Computed values

According to optB88-vdW on rev-vdW-DF2 geometries, an ordered monolayer of the thiol C18H38S (R-SH → RS* + ½ H2, R = octadecyl) on tetragonal W2N of β-Mo2N type, bare (001) surface (packing density 3.64 molecules/nm², 2 per supercell) (remark: not checked against measurements; the uncoated surface has a lower, rebuilt form) has a reaction energy per molecule (from the uncoated surface and the gas, negative if favourable) of -4.35 eV.
According to HSE, a substitutional Na impurity at the Ga site in luzonite-type AlAs4Ga3 (alloy with an ordered atomic arrangement) has a highest stable charge of 0.00 e and a lowest stable charge of -2 e.
According to BEEF-vdW on rev-vdW-DF2 geometries, an ordered monolayer of the carboxylic acid C9H18O2 (R-COOH → RCOO* + ½ H2, R = octyl) on bare CoSi2(111), ending in a Si-Co-Si trilayer (packing density 3.28 molecules/nm², 2 per supercell) (remark: this kind of calculation missed its lab check; such changes were mostly too negative) has a change in work function on coating of -2.15 eV.
At the r²SCAN+rVV10 level, cluster of 3 Cu atoms on Si(111) terminated by a single H on each top Si atom (best structure from the search, no reaction with the substrate) (remark: this method missed its lab check; an atom lies within the surface; includes the cost of raising sunken adatoms to the surface; includes a change of depth between the clusters; rests on an intact structure that is metastable against reacting with the surface) shows an energy to detach one atom as an isolated adatom of 0.66 eV.